Task: estimate the r2SCAN meta-GGA result for NiAs-type vanadium monophosphide.
Answer: magnetic moment 0.0 μB/atom

Q: What does rev-vdW-DF2 give for α-KrF2 (space group I4/mmm)?
A: The magnetic moment is 0.0 μB/atom.

Q: What does r2SCAN meta-GGA give for Sc2ZrS5 (space group C2/m)?
A: The magnetic moment is 0.0 μB/atom.

Q: What does r2SCAN meta-GGA give for La3ZnTiS7 (space group P63) (remark: the magnetic order is undecided)?
A: The magnetic moment is 0.0 μB/atom.

Task: estimate the r2SCAN meta-GGA result for TmGeO (space group P63mc) (remark: 4f moments left out).
Answer: magnetic moment 0.0 μB/atom

Q: What does r2SCAN meta-GGA give for ScZr2B4C (space group P63/mmc)?
A: The magnetic moment is 0.0 μB/atom.

Q: What does r2SCAN meta-GGA give for Tm3S4 (space group C2/m) (remark: 4f moments left out)?
A: The magnetic moment is 0.0 μB/atom.

Q: What does HSE06+D3 give for In2Al3BiSb4 (space group R3m)?
A: The magnetic moment is 0.0 μB/atom.

Task: estimate the optB86b-vdW result for platinum digermanide (space group Cmce).
Answer: magnetic moment 0.0 μB/atom

Q: What does r2SCAN meta-GGA give for Be2Si4C5 (space group R3m)?
A: The magnetic moment is 0.0 μB/atom.

Task: estimate the r2SCAN meta-GGA result for GeRuO4 (space group Cmmm).
Answer: magnetic moment 0.0 μB/atom

Q: What does rev-vdW-DF2 give for Po3Te2 (space group R-3m)?
A: The magnetic moment is 0.0 μB/atom.

Q: What does r2SCAN+rVV10 give for fluorite-type copper dialuminide (space group Fm-3m)?
A: The magnetic moment is 0.0 μB/atom.

Q: What does r2SCAN+D4 give for SeOClF (space group P21)?
A: The magnetic moment is 0.0 μB/atom.

Q: What does r2SCAN meta-GGA give for Mg2TaN3 (space group C2/m)?
A: The magnetic moment is 0.0 μB/atom.

Q: What does r2SCAN meta-GGA give for Cu2BeSiS4 (space group P-42m)?
A: The magnetic moment is 0.0 μB/atom.